{"formula": "tetragonal BiSrBaF", "sg": "P4/nmm", "xc": "SCAN+rVV10", "remark": "doubtful", "mean electron effective mass [m_e]": 1.18}
{"formula": "tetragonal VLiBeO4", "sg": "I-4", "xc": "DFT (r2SCAN)", "mean electron effective mass [m_e]": 3.69}
{"formula": "rhombohedral Zn5SSe2Te2", "sg": "R3m", "xc": "TASK", "mean electron effective mass [m_e]": 0.20}
{"formula": "Ca4Mg2SSe5", "sg": "C2/m", "xc": "DFT (r2SCAN)", "remark": "doubtful", "mean electron effective mass [m_e]": 0.43}
{"formula": "cubic NbInMg4O8", "sg": "F-43m", "xc": "DFT (r2SCAN)", "remark": "doubtful", "mean electron effective mass [m_e]": 3.49}
{"formula": "rhombohedral BeK2Rb2P2", "sg": "R3m", "xc": "TASK", "mean electron effective mass [m_e]": 0.43}
{"formula": "SiSbTe3", "sg": "R-3", "xc": "rVV10", "remark": "doubtful: the gap is so narrow that the bands may be inverted", "mean electron effective mass [m_e]": 0.09}
{"formula": "tetragonal ZnCdMg2S4", "sg": "P-42m", "xc": "r²SCAN+D3(BJ)-ATM", "mean electron effective mass [m_e]": 0.23}
{"formula": "LiICl2", "sg": "P63/mmc", "xc": "DFT (r2SCAN)", "mean electron effective mass [m_e]": 0.55}
{"formula": "tetragonal AlBa2O3Br", "sg": "P4/nmm", "xc": "r²SCAN+D3(BJ)", "mean electron effective mass [m_e]": 0.67}
{"formula": "rhombohedral BiRb3F6", "sg": "R3", "xc": "SCAN+rVV10", "mean electron effective mass [m_e]": 1.98}
{"formula": "monoclinic ScClIBr", "sg": "C2", "xc": "r²SCAN+D3(BJ)", "remark": "doubtful", "mean electron effective mass [m_e]": 1.70}
{"formula": "tetragonal Ca2RbCsAsSb", "sg": "P4mm", "xc": "DFT (LDA)", "mean electron effective mass [m_e]": 0.20}
{"formula": "trigonal ZnCd4MgTe6", "sg": "P3m1", "xc": "GLLB-SC", "mean electron effective mass [m_e]": 0.11}
{"formula": "trigonal Ca2SrO3", "sg": "P-3m1", "xc": "DFT-PBEsol", "mean electron effective mass [m_e]": 0.53}
{"formula": "monoclinic SnThK2Se3S", "sg": "Pm", "xc": "r²SCAN+D3(BJ)-ATM", "mean electron effective mass [m_e]": 0.94}